Simulation summary

formula; symmetry; method; mean atomic volume [Å³ per atom]
trigonal ZrPt2SSe5; P3m1; HSE06+D3(BJ); 20.2